Relaxed structures from a DFT study of an ordered monolayer of the phosphonic acid C6H6F9O3P (R-PO(OH)2 → RPO3H* + H*, R = 1H,1H,2H,2H-perfluorohexyl, H* on a surface anion) on bare anatase TiO2(101)

They can include metastable forms, forms that only their symmetry keeps from distorting, and reference structures, such as a clean host or a free molecule. Many lattices were held, and may come from another functional. Learned potentials proposed many of the starting structures, and made any amorphous part.

A slab (12 C, 18 F, 12 H, 54 O, 2 P and 24 Ti atoms), relaxed in rev-vdW-DF2 with the first 18 atoms held:
122
Lattice="-9.4376 5.1237 0 -1.8875 -5.1237 0 0 0 42" pbc="T T F"
O -1.889 -3.598 1
O -7.552 1.525 1
O -3.777 1.525 1
O -7.552 -1.496 1.66
O -3.777 -1.496 1.66
O -9.44 3.627 1.66
Ti -5.664 -2.004 1.878
Ti -1.889 -2.004 1.878
Ti -7.551 3.12 1.878
Ti -1.89 -4.779 2.408
O -9.439 -0.04 2.402
O -5.664 -0.04 2.402
O -1.889 -0.04 2.402
Ti -7.552 0.345 2.408
Ti -3.777 0.345 2.408
O -5.664 -2.953 3.378
O -1.889 -2.953 3.378
O -7.552 2.171 3.378
O -7.554 -0.089 4.482
O -3.776 -0.089 4.479
O -9.438 5.033 4.492
Ti -1.885 -3.487 5.328
Ti -7.56 1.661 5.318
Ti -3.78 1.659 5.311
O -3.777 -3.055 5.394
O -9.442 2.072 5.4
O -5.668 2.07 5.397
O -5.667 -1.557 5.978
O -1.89 -1.556 5.991
O -7.554 3.564 5.992
Ti -7.555 -1.188 6.071
Ti -3.773 -1.199 6.064
Ti -9.446 3.935 6.107
O -1.889 -4.49 6.903
O -7.568 0.638 6.887
O -3.778 0.636 6.882
O -7.547 -1.557 8.046
O -3.785 -1.571 8.035
O -9.441 3.554 8.068
Ti -1.887 -4.919 8.849
Ti -7.573 0.267 8.808
Ti -3.789 0.26 8.784
O -1.898 0.633 8.931
O -5.672 0.662 8.914
O -9.449 0.623 8.969
O -1.89 -3.011 9.534
O -7.569 2.126 9.544
O -5.666 -3.019 9.585
Ti -3.766 -2.646 9.644
Ti -9.457 2.491 9.744
Ti -5.67 2.503 9.65
O -7.548 -0.772 10.414
O -3.807 -0.801 10.378
O -9.481 4.317 10.457
O -3.661 -2.945 11.623
O -5.748 2.182 11.589
O -9.473 2.13 11.67
Ti -7.633 -1.064 12.316
Ti -3.806 -1.061 12.254
Ti -9.453 3.948 12.445
O -9.484 -0.7 12.451
O -5.69 -0.747 12.451
O -1.898 -0.725 12.514
O -3.791 0.82 12.778
Ti -3.792 -4.001 13.218
O -7.552 0.709 13.186
Ti -5.667 1.113 13.155
O -1.934 -4.402 13.325
Ti -9.473 1.166 13.421
O -5.722 2.914 13.92
O -3.869 -2.122 13.961
O -9.433 2.915 14.026
H -4.521 -1.918 14.665
H -5.984 3.191 14.877
O -5.14 0.516 15.044
O -2.526 0.677 15.088
O -9.327 0.4 15.195
H -9.17 3.467 15.535
P -3.858 0.817 15.841
O -8.203 -1.595 16.316
O -5.792 -2.809 16.39
P -9.347 -0.585 16.385
O -8.879 3.839 16.435
H -6.699 -2.378 16.482
H -3.643 -1.32 16.818
C -3.803 -0.312 17.236
H -7.266 1.189 17.645
H -4.801 -0.308 17.704
H -9.813 1.318 17.728
H -1.721 0.084 17.789
C -9.285 0.368 17.911
C -2.718 0.04 18.258
C -7.848 0.617 18.388
H -7.339 -0.344 18.568
H -9.848 -0.194 18.671
H -2.926 1.017 18.72
F -2.065 -2.172 18.864
C -2.661 -1.02 19.349
F -8.235 2.718 19.44
F -5.563 2.003 19.547
C -7.858 1.408 19.685
F -3.932 -1.384 19.752
F -0.579 -0.331 20.236
C -6.48 1.437 20.413
C -1.881 -0.542 20.611
F -6.097 0.144 20.643
F -8.779 0.886 20.562
F -2.413 0.663 20.994
F -1.478 -2.725 21.489
F -6.702 3.526 21.527
F -5.955 -2.45 21.756
C -6.424 2.212 21.768
C -1.911 -1.483 21.856
F -3.194 -1.579 22.311
C -5.058 2.169 22.525
F -7.361 1.7 22.617
F -9.168 4.172 22.732
F -4.74 0.908 22.887
C -1.036 -1.013 23.064
F -1.434 0.203 23.501
F -7.051 -2.198 23.641
F -1.185 -1.905 24.07

A slab (12 C, 18 F, 12 H, 54 O, 2 P and 24 Ti atoms), relaxed in rev-vdW-DF2 with the first 18 atoms held:
122
Lattice="-5.6626 -5.1237 0 5.6626 -5.1237 0 0 0 42" pbc="T T F"
O -0.002 -8.722 1
O -1.889 -3.598 1
O 1.886 -3.598 1
O -1.889 -6.62 1.66
O 1.886 -6.62 1.66
O -0.002 -1.496 1.66
Ti -0.001 -7.128 1.878
Ti -1.889 -2.004 1.878
Ti 1.886 -2.004 1.878
Ti -0.002 -9.903 2.408
O -3.777 -5.164 2.402
O -0.002 -5.164 2.402
O 3.773 -5.164 2.402
Ti -1.89 -4.779 2.408
Ti 1.885 -4.779 2.408
O -0.001 -8.077 3.378
O -1.889 -2.953 3.378
O 1.886 -2.953 3.378
O -1.891 -5.212 4.486
O 1.883 -5.209 4.479
O -0.001 -0.088 4.482
Ti -0.006 -8.601 5.326
Ti -1.886 -3.468 5.321
Ti 1.885 -3.463 5.314
O -1.892 -8.171 5.396
O 1.885 -8.176 5.396
O -0.001 -3.051 5.397
O -3.777 -6.678 5.988
O -0.005 -6.678 5.986
O 3.773 -6.679 5.978
Ti -1.889 -6.31 6.081
Ti 1.883 -6.32 6.066
Ti -0.003 -1.185 6.088
O -0.01 -9.61 6.89
O -1.885 -4.483 6.891
O 1.891 -4.483 6.884
O 1.883 -6.686 8.03
O -0.006 -1.564 8.046
O -1.895 -6.679 8.063
Ti -0.01 -10.018 8.838
Ti -1.879 -4.871 8.816
Ti 1.882 -4.861 8.787
O -3.776 -4.491 8.923
O 0.004 -4.474 8.93
O 3.766 -4.473 8.946
O -0.006 -8.126 9.526
O -1.893 -3.003 9.544
Ti 1.88 -7.773 9.635
O 1.888 -3.004 9.572
Ti -1.888 -7.747 9.686
Ti -0.001 -2.612 9.696
O -1.868 -5.887 10.442
O 1.888 -5.935 10.382
O 0.003 -0.785 10.42
O -1.836 -8.053 11.632
O 1.839 -8.112 11.607
O -0.045 -2.962 11.609
Ti -1.828 -6.194 12.347
Ti 1.874 -6.206 12.254
O 3.776 -5.829 12.434
Ti -0.016 -1.155 12.417
O 0.024 -5.938 12.536
O -3.774 -5.81 12.456
O 1.87 -4.317 12.806
O -0.036 -9.488 13.2
O -1.841 -4.421 13.231
Ti -3.827 -4.036 13.213
Ti 3.719 -4.013 13.217
Ti 0.022 -3.908 13.32
O -1.943 -7.332 13.987
O 2.109 -7.286 13.954
O -0.07 -2.179 13.956
H 2.952 -7.114 14.424
H -2.086 -6.956 14.913
O 3.218 -4.725 15.06
O -3.863 -4.602 15.11
O 0.637 -4.502 15.113
P 1.939 -4.655 15.927
H 1.402 -6.945 16.288
O -2.524 -6.405 16.385
P -3.52 -5.247 16.436
H 0.25 -1.534 16.636
H 2.568 -2.638 16.728
C 1.701 -6.117 16.949
O 2.092 -3.515 16.996
H -0.132 -10.102 17.095
C 0.604 -0.665 17.218
O -2.926 -4.048 17.315
H 2.649 -6.38 17.439
H -0.323 -5.511 17.461
C 0.605 -5.802 17.978
F -0.359 -7.985 18.145
H -2.384 -4.302 18.088
H 0.918 -4.969 18.629
F -0.836 -2.735 18.636
C 0.812 -1.017 18.698
H 1.608 -1.767 18.821
C 0.275 -6.98 18.86
F 4.171 -5.825 19.232
H -4.574 -5.245 19.277
C -0.441 -1.592 19.322
F 1.415 -7.535 19.407
F -1.692 -5.822 19.562
C -0.65 -6.591 20.051
F 3.341 -3.157 20.118
C -1.282 -7.774 20.844
F 0.598 -3.081 20.831
C -0.252 -2.003 20.817
F 0.073 -5.818 20.913
F -0.347 -8.751 21.016
F -2.181 -3.397 20.963
F 0.361 -0.975 21.48
C -1.539 -2.378 21.614
F 3.295 -6.418 21.674
F -2.582 -6.279 22.198
C -1.82 -7.397 22.263
F 3.085 -3.29 22.731
F -0.803 -7.185 23.122
F -0.523 -3.948 23.137
C -1.304 -2.847 23.087
F -2.505 -3.145 23.634
F -0.727 -1.867 23.817

A slab (12 C, 18 F, 12 H, 54 O, 2 P and 24 Ti atoms), relaxed in rev-vdW-DF2 with the first 18 atoms held:
122
Lattice="-9.4376 5.1237 0 -1.8875 -5.1237 0 0 0 42" pbc="T T F"
O -1.889 -3.598 1
O -7.552 1.525 1
O -3.777 1.525 1
O -7.552 -1.496 1.66
O -3.777 -1.496 1.66
O -9.44 3.627 1.66
Ti -5.664 -2.004 1.878
Ti -1.889 -2.004 1.878
Ti -7.551 3.12 1.878
Ti -1.89 -4.779 2.408
O -9.439 -0.04 2.402
O -5.664 -0.04 2.402
O -1.889 -0.04 2.402
Ti -7.552 0.345 2.408
Ti -3.777 0.345 2.408
O -5.664 -2.953 3.378
O -1.889 -2.953 3.378
O -7.552 2.171 3.378
O -7.551 -0.089 4.477
O -3.776 -0.091 4.492
O -9.442 5.035 4.479
Ti -1.898 -3.463 5.317
Ti -3.772 1.637 5.331
Ti -7.555 1.658 5.312
O -3.779 -3.051 5.399
O -9.442 2.07 5.395
O -5.664 2.069 5.393
O -5.664 -1.557 5.99
O -1.892 -1.559 5.989
O -7.554 3.567 5.975
Ti -7.547 -1.199 6.064
Ti -3.783 -1.189 6.106
Ti -9.442 3.934 6.068
O -1.905 -4.486 6.883
O -7.551 0.636 6.881
O -3.775 0.632 6.903
O -7.557 -1.572 8.034
O -9.435 3.566 8.038
O -3.778 -1.572 8.069
Ti -1.911 -4.856 8.804
Ti -7.56 0.256 8.785
Ti -3.771 0.204 8.855
O -5.67 0.631 8.931
O -9.445 0.66 8.909
O -1.897 0.622 8.968
O -5.662 -3.012 9.536
O -1.907 -2.998 9.537
O -7.551 2.104 9.579
Ti -9.443 2.499 9.64
Ti -5.652 2.475 9.645
Ti -3.792 -2.628 9.742
O -7.576 -0.805 10.379
O -9.433 4.35 10.403
O -3.814 -0.809 10.459
O -9.526 2.178 11.572
O -5.546 2.172 11.617
O -3.806 -2.993 11.679
Ti -7.58 -1.068 12.257
Ti -9.518 4.061 12.304
O -9.462 -0.749 12.439
O -1.931 -0.697 12.449
Ti -3.781 -1.179 12.461
O -5.668 -0.736 12.518
O -7.562 0.814 12.766
Ti -9.439 1.114 13.14
O -1.888 -4.42 13.187
Ti -5.675 1.113 13.211
O -3.815 0.722 13.323
Ti -3.803 -3.951 13.417
O -9.49 2.913 13.889
O -3.747 -2.208 14.042
O -5.764 2.987 13.957
H -6.402 3.175 14.679
H -9.705 3.203 14.861
O -8.914 0.55 15.031
O -6.299 0.641 15.078
O -1.783 0.415 15.213
H -3.406 -1.702 15.64
P -7.629 0.848 15.819
O -7.609 2.364 16.311
O -9.959 3.572 16.26
P -1.684 -0.575 16.387
O -3.073 -1.335 16.522
H -8.501 2.821 16.451
H -7.538 -1.259 16.858
C -7.625 -0.232 17.252
H -2.565 -4.054 17.746
H -8.61 -0.157 17.741
H -5.532 0.227 17.703
C -1.542 0.401 17.893
H -2.428 1.055 17.917
C -6.489 0.079 18.23
F -5.677 -2.144 18.542
H -6.707 0.992 18.808
F -8.787 3.571 19
H -1.934 -1.366 19.155
C -6.296 -1.081 19.188
C -1.444 -0.382 19.215
F -7.503 -1.56 19.646
F -10.614 0.567 19.642
C -9.471 4.526 19.731
F -4.328 -0.023 19.959
H -1.969 0.184 19.997
C -5.433 -0.697 20.424
F -3.937 -2.537 20.651
F -6.162 0.162 21.198
F -7.684 2.529 21.242
C -9.485 4.084 21.232
F -0.909 -2.103 21.344
C -4.935 -1.873 21.319
F -5.962 -2.74 21.549
F -9.103 -0.457 21.673
C -8.124 3.665 21.862
F -0.552 0.005 21.965
F -3.432 -0.472 22.562
C -4.36 -1.448 22.71
F -3.772 -2.521 23.284
C -8.154 3.358 23.396
F -5.34 -1.004 23.522
F -9.053 2.389 23.679
F -6.923 2.928 23.765
F -8.455 4.462 24.112

A slab (6 C, 9 F, 6 H, 35 O, 1 P and 16 Ti atoms), relaxed in rev-vdW-DF2 with the first 12 atoms held:
73
Lattice="1.8875 5.1237 0 -7.5501 0 0 0 0 42" pbc="T T F"
O -3.777 1.525 1
O -0.002 1.525 1
O -5.664 3.627 1.66
O -1.889 3.627 1.66
Ti -3.776 3.12 1.878
Ti -0.001 3.12 1.878
Ti -3.777 0.345 2.408
Ti -0.002 0.345 2.408
O -3.777 5.083 2.402
O -0.002 5.083 2.402
O -3.776 2.171 3.378
O -0.001 2.171 3.378
O -5.665 5.033 4.48
O -1.887 5.036 4.477
Ti -3.782 1.659 5.311
Ti 0.001 1.65 5.331
O -5.665 2.067 5.398
O -1.891 2.074 5.389
O -3.78 3.57 5.97
O 0 3.563 5.995
Ti -5.665 3.943 6.074
Ti -1.889 3.927 6.066
O -3.773 0.638 6.883
O -0.013 0.628 6.888
O -1.914 3.55 8.029
O -5.641 3.555 8.051
Ti -3.795 0.254 8.786
Ti 0.003 0.222 8.851
O -5.667 0.643 8.925
O -1.898 0.624 8.933
O -0.004 2.125 9.483
O -3.783 2.093 9.605
Ti -1.882 2.471 9.639
Ti -5.671 2.513 9.672
O -5.663 4.324 10.44
O -1.92 4.311 10.376
O -5.815 2.132 11.614
O -1.751 2.165 11.606
Ti -1.928 4.074 12.254
Ti -5.687 3.925 12.46
O -3.808 4.344 12.462
O -0.007 4.396 12.483
O -3.792 0.817 12.776
Ti -5.708 1.129 13.233
Ti -1.91 1.11 13.183
O -0.021 0.666 13.338
O -1.93 2.981 13.934
O -5.631 2.853 13.989
H -2.528 3.208 14.68
O -5.068 0.391 15.043
O -2.475 0.648 15.067
H -4.695 2.831 15.352
P -3.816 0.903 15.78
O -3.988 2.48 15.998
H -1.389 3.223 16.741
H 0.052 4.208 17.074
C -3.708 0.152 17.407
C -0.974 3.993 17.41
H -2.853 5.077 17.737
H -3.275 0.903 18.086
F -0.501 1.177 18.167
F -6.295 2.509 18.42
C -0.92 3.414 18.81
C 0.028 2.182 18.943
F -2.184 3.002 19.208
F -4.761 4.56 19.642
F -0.509 4.37 19.712
F -5.047 0.819 20.248
C 0.253 1.639 20.393
C -6.317 0.424 20.506
F -0.947 1.259 20.914
F 0.781 2.628 21.173
F -4.48 5.059 21.762

A slab (6 C, 9 F, 6 H, 35 O, 1 P and 16 Ti atoms), relaxed in rev-vdW-DF2 with the first 12 atoms held:
73
Lattice="1.8875 5.1237 0 -7.5501 0 0 0 0 42" pbc="T T F"
O -3.777 1.525 1
O -0.002 1.525 1
O -5.664 3.627 1.66
O -1.889 3.627 1.66
Ti -3.776 3.12 1.878
Ti -0.001 3.12 1.878
Ti -3.777 0.345 2.408
Ti -0.002 0.345 2.408
O -3.777 5.083 2.402
O -0.002 5.083 2.402
O -3.776 2.171 3.378
O -0.001 2.171 3.378
O -5.665 5.033 4.481
O -1.887 5.036 4.479
Ti 0.001 1.65 5.333
Ti -3.781 1.66 5.313
O -5.665 2.067 5.399
O -1.89 2.075 5.39
O -3.779 3.57 5.972
O 0 3.563 5.997
Ti -5.665 3.943 6.077
Ti -1.889 3.928 6.067
O -3.772 0.638 6.884
O -0.012 0.628 6.89
O -1.914 3.551 8.032
O -5.64 3.555 8.054
Ti -3.794 0.255 8.789
Ti 0.004 0.221 8.855
O -5.665 0.643 8.929
O -1.897 0.624 8.936
O -0.003 2.125 9.486
O -3.782 2.093 9.608
Ti -1.88 2.472 9.64
Ti -5.67 2.513 9.676
O -5.662 4.324 10.443
O -1.915 4.311 10.379
O -5.813 2.131 11.617
O -1.749 2.164 11.61
Ti -1.925 4.069 12.257
Ti -5.683 3.921 12.467
O -3.805 4.339 12.463
O -0.005 4.391 12.49
O -3.789 0.814 12.775
Ti -5.706 1.126 13.235
Ti -1.91 1.107 13.184
O -0.019 0.664 13.341
O -1.925 2.976 13.943
O -5.623 2.847 13.995
H -2.518 3.198 14.694
O -5.069 0.379 15.034
O -2.476 0.641 15.066
H -4.691 2.806 15.381
P -3.818 0.875 15.784
O -3.998 2.446 16.034
H -0.841 3.368 16.602
H 0.25 4.554 17.344
C -3.726 0.051 17.381
C -0.746 4.093 17.428
H -2.836 4.744 17.563
F 0.292 1.363 18.004
H -3.541 0.817 18.149
C -0.825 3.328 18.735
F -1.991 2.577 18.783
F -6.015 3.043 18.757
C 0.37 2.35 18.962
F -4.075 4.776 19.709
F -0.87 4.198 19.804
F -4.719 1.326 20.42
C 0.453 1.674 20.369
C -5.902 0.688 20.579
F -0.697 0.971 20.59
F 0.58 2.639 21.326
F -5.962 0.195 21.834

A slab (6 C, 9 F, 6 H, 35 O, 1 P and 16 Ti atoms), relaxed in rev-vdW-DF2 with the first 12 atoms held:
73
Lattice="1.8875 5.1237 0 -7.5501 0 0 0 0 42" pbc="T T F"
O -3.777 1.525 1
O -0.002 1.525 1
O -5.664 3.627 1.66
O -1.889 3.627 1.66
Ti -3.776 3.12 1.878
Ti -0.001 3.12 1.878
Ti -3.777 0.345 2.408
Ti -0.002 0.345 2.408
O -3.777 5.083 2.402
O -0.002 5.083 2.402
O -3.776 2.171 3.378
O -0.001 2.171 3.378
O -5.663 5.035 4.48
O -1.892 5.033 4.485
Ti -0.005 1.649 5.321
Ti -3.779 1.654 5.32
O -5.666 2.07 5.395
O -1.893 2.069 5.399
O -3.777 3.564 5.995
O -0.006 3.568 5.975
Ti -5.668 3.931 6.078
Ti -1.889 3.933 6.078
O -3.781 0.632 6.889
O -0.011 0.637 6.89
O -5.689 3.551 8.029
O -1.873 3.561 8.064
Ti -3.781 0.248 8.81
Ti -0.014 0.234 8.819
O -5.675 0.625 8.927
O -1.897 0.652 8.939
O -3.78 2.128 9.511
O -0.015 2.098 9.595
Ti -5.674 2.484 9.655
Ti -1.898 2.497 9.687
O -5.7 4.303 10.389
O -1.885 4.352 10.438
O -5.579 2.132 11.583
O -1.99 2.184 11.657
Ti -5.648 3.98 12.331
Ti -1.949 4.047 12.34
O -3.789 4.404 12.438
O -0.022 4.388 12.479
O -0.008 0.803 12.832
Ti -1.848 1.063 13.222
O -3.803 0.661 13.332
Ti -5.687 1.202 13.266
O -5.647 2.94 13.919
O -1.959 2.913 13.993
H -2.054 3.209 14.917
O -1.336 0.538 15.074
O -6.276 0.583 15.117
H -5.658 3.308 15.491
P -0.031 0.266 15.86
O -5.695 3.881 16.338
H -0.007 2.298 17.007
H -2.247 0.627 17.416
C -0.136 1.257 17.352
F -2.337 3.204 17.505
H -6.83 1.036 18.003
C -1.479 1.058 18.08
F -4.339 1.835 18.606
C -2.033 2.373 18.577
H -1.365 0.377 18.933
F -1.106 3.055 19.34
C -3.318 2.211 19.439
F -3.711 4.573 19.443
F -6.115 3.431 19.854
F -3.106 1.201 20.344
C -3.754 3.47 20.253
C -5.195 3.396 20.844
F -2.893 3.653 21.292
F -5.371 2.266 21.563
F -5.397 4.463 21.649

A slab (12 C, 18 F, 12 H, 86 O, 2 P and 40 Ti atoms), relaxed in rev-vdW-DF2 with the first 30 atoms held:
170
Lattice="-7.5501 -10.2475 0 5.6626 -5.1237 0 0 0 42" pbc="T T F"
O -1.89 -13.846 1
O -3.777 -8.722 1
O -0.002 -8.722 1
O -1.89 -3.598 1
O 1.886 -3.598 1
O -3.777 -11.744 1.66
O -0.002 -11.744 1.66
O -1.889 -6.62 1.66
O 1.886 -6.62 1.66
O -0.002 -1.496 1.66
Ti -1.889 -12.252 1.878
Ti -3.776 -7.128 1.878
Ti -0.001 -7.128 1.878
Ti 3.774 -7.128 1.878
Ti 1.886 -2.004 1.878
Ti -1.89 -15.026 2.408
O -5.664 -10.288 2.402
O -1.889 -10.288 2.402
Ti -3.777 -9.903 2.408
Ti -0.002 -9.903 2.408
O -3.777 -5.164 2.402
O -0.002 -5.164 2.402
O 3.773 -5.164 2.402
Ti -1.89 -4.779 2.408
Ti 1.885 -4.779 2.408
O -1.889 -13.2 3.378
O -3.776 -8.077 3.378
O -0.002 -8.077 3.378
O -1.889 -2.953 3.378
O 1.886 -2.953 3.378
O -3.773 -10.328 4.468
O -0.001 -10.337 4.482
O -1.886 -5.211 4.485
O 1.887 -5.217 4.487
O -0.007 -0.09 4.481
Ti -1.889 -13.718 5.32
Ti -3.772 -8.572 5.325
Ti 0.007 -8.589 5.318
Ti -1.89 -3.477 5.323
Ti 1.881 -3.489 5.33
O -3.776 -13.302 5.393
O -5.664 -8.173 5.392
O -1.883 -8.175 5.398
O 1.889 -8.18 5.403
O -0.003 -3.054 5.397
O -5.667 -11.802 5.97
O -1.888 -11.803 5.98
Ti -3.785 -11.429 6.026
O -3.776 -6.678 5.976
O 0.004 -6.683 5.991
O 3.775 -6.68 5.991
Ti -0.007 -11.437 6.072
Ti -1.88 -6.314 6.087
Ti 1.893 -6.31 6.102
Ti 0 -1.194 6.07
O -1.867 -14.743 6.886
O -3.782 -9.606 6.881
O 0.004 -9.617 6.887
O -1.877 -4.487 6.896
O 1.875 -4.493 6.897
O -3.786 -11.808 7.989
O -1.904 -6.697 8.035
O 0.021 -11.818 8.058
O 1.896 -6.699 8.062
O -0.005 -1.576 8.059
Ti -1.879 -15.143 8.807
Ti -3.766 -9.981 8.816
Ti 0.019 -9.998 8.804
Ti -1.894 -4.895 8.825
O -1.883 -9.62 8.918
O 1.896 -9.616 8.945
Ti 1.884 -4.932 8.862
O 3.78 -4.507 8.896
O -5.657 -9.611 8.951
O -0.002 -4.495 8.96
O -1.883 -13.252 9.493
Ti -3.783 -12.879 9.518
O 0.009 -8.129 9.507
O 1.888 -3.014 9.52
O -3.777 -8.152 9.588
O -1.883 -3.022 9.6
Ti -5.674 -7.754 9.678
Ti -1.868 -7.767 9.672
Ti 1.897 -7.753 9.733
Ti 0.007 -2.648 9.678
O -3.761 -11.095 10.371
O 0.002 -11.027 10.434
O -1.881 -5.955 10.399
O 0.01 -0.783 10.435
O 1.916 -5.934 10.453
O -3.758 -13.295 11.488
O -1.803 -8.137 11.593
O 1.795 -8.143 11.634
O 0.066 -2.958 11.645
O -5.754 -8.073 11.653
Ti -3.708 -11.371 12.308
Ti 0.013 -11.327 12.331
Ti -1.904 -6.278 12.342
Ti 0.013 -1.119 12.33
O -5.65 -10.984 12.456
O -1.877 -10.995 12.473
Ti 1.911 -6.337 12.491
O -3.782 -5.918 12.475
O 0.03 -5.861 12.468
O 3.795 -5.922 12.47
O -3.762 -9.477 12.832
O -1.883 -4.345 12.838
Ti 3.767 -3.942 13.03
Ti -5.632 -9.187 13.219
Ti -0.024 -4.088 13.222
O -1.894 -14.721 13.293
Ti -1.898 -9.052 13.296
Ti 1.916 -9.105 13.329
O 1.923 -4.457 13.3
O 0.003 -9.603 13.367
O -3.756 -12.544 13.862
O -1.821 -7.316 13.922
O -0.026 -12.471 13.989
O 1.9 -7.393 13.995
O 0.106 -2.221 14.006
H 0.6 -1.956 14.804
H 0.148 -12.135 14.886
O -5.133 -9.757 15.068
O -2.548 -9.562 15.15
O -3.128 -4.702 15.116
O -0.528 -4.612 15.06
H -3.685 -12.085 15.359
H -1.707 -7.008 15.576
P -3.831 -10.019 15.87
P -1.803 -4.922 15.874
H 3.779 -7.249 15.993
O -3.721 -11.545 16.23
O -1.739 -6.414 16.397
F 3.002 -4.874 16.451
H -4.088 -7.142 16.732
H -5.691 -7.96 16.838
H 2.256 -7.667 16.779
C 3.345 -7.611 16.939
C -4.709 -7.837 17.323
C -1.763 -3.867 17.328
C -4.02 -9.199 17.465
F 1.635 -2.673 17.483
H -0.713 -3.81 17.65
F -0.928 -10.914 17.651
C 2.831 -5.252 17.762
H -3.025 -9.1 17.921
F 1.078 -10.063 18.034
C 3.629 -6.567 17.995
F 1.499 -5.527 17.954
F -0.686 -1.107 18.008
H -4.623 -9.872 18.094
H -2.346 -4.321 18.141
F -3.178 -13.729 18.175
C 0.103 -10.884 18.554
C -4.958 -7.192 18.673
C 3.227 -4.037 18.663
C 2.126 -2.926 18.722
F -0.959 -8.197 18.752
F -4.896 -12.036 19.225
F 3.321 -7.035 19.253
F -5.837 -7.95 19.424
F -3.784 -7.092 19.39
F 1.104 -3.308 19.519
C -0.437 -10.252 19.884
C -0.424 -8.688 19.899
F 3.455 -4.45 19.943
F 0.835 -8.219 20.024
F -1.727 -10.663 20.064
F 0.309 -10.673 20.944
F -1.156 -8.245 20.942

A slab (12 C, 18 F, 12 H, 86 O, 2 P and 40 Ti atoms), relaxed in rev-vdW-DF2 with the first 30 atoms held:
170
Lattice="-9.4376 5.1237 0 0 -10.2475 0 0 0 42" pbc="T T F"
O -0.002 -8.722 1
O -5.665 -3.598 1
O -1.889 -3.598 1
O -7.552 1.525 1
O -3.777 1.525 1
O -5.664 -6.62 1.66
O -1.889 -6.62 1.66
O -7.552 -1.497 1.66
O -3.777 -1.497 1.66
O -0.002 -1.496 1.66
Ti -3.776 -7.128 1.878
Ti -0.001 -7.128 1.878
Ti -5.664 -2.004 1.878
Ti -1.889 -2.004 1.878
Ti -7.551 3.12 1.878
Ti -0.002 -9.903 2.408
O -7.552 -5.164 2.402
O -3.777 -5.164 2.402
O -0.002 -5.164 2.402
Ti -5.665 -4.779 2.408
Ti -1.89 -4.779 2.408
O -5.664 -0.04 2.402
O -1.889 -0.041 2.402
Ti -7.552 0.345 2.408
Ti -3.777 0.345 2.408
O -3.776 -8.077 3.378
O -0.001 -8.077 3.378
O -5.664 -2.953 3.378
O -1.889 -2.953 3.378
O -7.552 2.171 3.378
O -5.666 -5.218 4.486
O -1.892 -5.212 4.479
O -7.55 -0.085 4.476
O -3.776 -0.088 4.478
O -9.435 5.031 4.486
Ti -9.435 -3.485 5.332
Ti -5.67 -3.474 5.322
Ti -1.884 -3.471 5.313
Ti -7.555 1.664 5.338
Ti -3.779 1.657 5.312
O -1.89 -8.181 5.397
O -7.551 -3.056 5.395
O -3.776 -3.058 5.398
O -0.003 -3.051 5.396
O -5.664 2.074 5.395
O -3.778 -6.68 5.983
O 0.001 -6.681 5.978
O -5.665 -1.558 5.973
O -1.889 -1.556 5.98
Ti -7.553 -1.174 6.046
O -7.552 3.562 6.006
Ti -5.662 -6.313 6.08
Ti -1.884 -6.325 6.073
Ti -3.778 -1.2 6.067
Ti -0.007 -1.183 6.094
O -0.002 -9.619 6.895
O -5.668 -4.496 6.891
O -1.881 -4.489 6.885
O -7.553 0.632 6.89
O -3.788 0.638 6.885
O -1.892 -6.699 8.031
O -7.545 -1.563 8.021
O -3.772 -1.571 8.03
O -5.652 -6.7 8.069
O -0.013 -1.576 8.059
Ti -5.672 -4.896 8.82
Ti -1.881 -4.884 8.79
Ti -3.784 0.252 8.786
Ti -9.432 -4.925 8.862
O -7.55 -4.518 8.938
O -3.776 -4.488 8.909
Ti -7.56 0.244 8.859
O -5.664 0.643 8.948
O -1.897 0.627 8.926
O -0.007 -4.505 8.956
O -9.431 -3.009 9.489
O -5.67 -3.016 9.521
O -7.554 2.116 9.521
O -3.782 -8.154 9.609
O -1.888 -3.025 9.575
Ti -3.782 -2.658 9.639
Ti -7.555 -2.601 9.582
Ti -1.877 -7.787 9.656
Ti -0.008 -2.625 9.714
Ti -5.667 2.488 9.696
O -5.634 -5.909 10.448
O -1.947 -5.944 10.386
O -7.541 -0.831 10.421
O -3.784 -0.814 10.379
O -0.023 -0.81 10.452
O -1.747 -8.111 11.592
O -7.574 -3.039 11.555
O -3.828 -2.969 11.596
O -9.341 2.107 11.622
O -5.804 2.169 11.659
Ti -1.858 -6.232 12.263
Ti -3.789 -1.072 12.251
Ti -5.686 -6.231 12.359
O -9.432 -0.796 12.448
O -7.556 -5.888 12.485
O -3.789 -5.868 12.492
Ti -7.576 -1.179 12.475
O -1.888 -0.8 12.502
O -5.685 -0.744 12.473
Ti -9.418 3.89 12.488
O -1.886 -4.331 12.796
O -3.782 0.801 12.76
Ti -7.562 -3.94 13.099
Ti -1.871 -9.187 13.213
Ti -3.732 -4.036 13.188
Ti -5.654 1.074 13.249
O 0.001 -9.585 13.313
O -5.674 -4.443 13.276
Ti -0.005 -4.001 13.302
O -7.555 0.639 13.356
O -1.962 -7.323 13.918
O -7.525 -2.307 13.937
O -3.894 -2.167 13.954
O -9.431 2.83 13.99
O -5.633 2.923 14.009
H -4.567 -1.919 14.619
H -2.606 -7.233 14.679
H -5.064 -7.176 14.816
O -0.635 -4.765 15.043
O -2.47 0.572 15.028
O -3.216 -4.538 15.053
O -5.036 0.584 15.067
F -7.494 -4.672 15.759
P -3.732 1.061 15.799
O -3.722 -7.652 15.936
P -1.914 -4.586 15.881
H -1.979 -2.264 16.071
F -0.405 -0.631 16.385
H -9.003 1.899 16.501
H -2.645 -6.504 16.687
C -1.706 -3.046 16.802
F -7.123 3.23 16.795
O -2.048 -5.734 16.945
F -5.785 -3.038 16.936
C -7.479 -4.701 17.135
F -5.126 -5.116 17.229
C -0.252 -2.836 17.266
H -4.421 -0.649 17.297
C -3.759 0.223 17.413
C -9.374 3.758 17.453
C -6.064 -4.21 17.571
F -8.39 -3.814 17.612
H -2.427 -3.014 17.634
H -2.747 -0.153 17.616
C -7.848 4.09 17.582
H -0.043 -3.361 18.211
H -4.893 1.936 18.191
F -2.099 -8.125 18.479
F -0.565 -0.861 18.58
C -4.261 1.116 18.566
F -6.01 -3.988 18.9
F -7.448 3.899 18.878
C -3.097 -8.534 19.34
H -4.86 0.535 19.282
F -3.906 -6.311 19.365
C -3.506 -7.314 20.212
F -2.535 0.768 20.18
F -1.188 -6.759 20.561
F -2.464 -4.4 20.62
F -4.588 -7.679 20.972
C -2.409 -6.743 21.171
C -2.671 -5.272 21.635
F -3.94 -5.13 22.082
F -2.35 -7.527 22.285
F -1.819 -4.965 22.637
